free-standing (010) slab of polar orthorhombic (Pca21) HfO<sub>2</sub> with 6 cation layers, polar axis [001], replacements of 3 O by 2 N, 1 per side per 26 Å² cell | r2SCAN+rVV10 (remark: not checked against measurements) | percent change in the distance between cation planes 1 and 2 with respect to the bulk (counting inward from each surface and averaging the two) -1.7 % | percent change in the distance between cation planes 2 and 3 with respect to the bulk (counting inward from each surface and averaging the two) -0.6 % | percent change in the distance between cation planes 3 and 4 with respect to the bulk (counting inward from each surface and averaging the two) 0.1 %
free-standing (010) slab of polar orthorhombic (Pca21) ZrO<sub>2</sub> with 6 cation layers, polar axis: c, supercell: 2x1, adsorbates: none | r2SCAN+rVV10 (remark: this method missed its lab check) | percent change in the distance between cation planes 1 and 2 with respect to the bulk (counting inward from each surface and averaging the two) 3.8 % | percent change in the distance between cation planes 2 and 3 with respect to the bulk (counting inward from each surface and averaging the two) -0.7 % | percent change in the distance between cation planes 3 and 4 with respect to the bulk (counting inward from each surface and averaging the two) 0.5 %
free-standing (010) slab of polar orthorhombic (Pca21) Hf<sub>0.5</sub>Zr<sub>0.5</sub>O<sub>2</sub> with 6 cation layers, 1 HCl adsorbed for every 27 Å² of each face, alternately stacked Hf and Zr planes, polar direction parallel to c | r2SCAN+rVV10 (remark: not checked against measurements) | percent change in the distance between cation planes 1 and 2 with respect to the bulk (counting inward from each surface and averaging the two) -1.0 % | percent change in the distance between cation planes 2 and 3 with respect to the bulk (counting inward from each surface and averaging the two) 0.2 % | percent change in the distance between cation planes 3 and 4 with respect to the bulk (counting inward from each surface and averaging the two) -0.4 %
anatase TiO<sub>2</sub> (101) (bulk I41/amd, free-standing slab, 5 cation layers), zero adsorbate coverage | r2SCAN+rVV10 (remark: this method missed its lab check) | percent change in the distance between cation planes 1 and 2 with respect to the bulk (counting inward from each surface and averaging the two) 0.2 % | percent change in the distance between cation planes 2 and 3 with respect to the bulk (counting inward from each surface and averaging the two) -0.4 %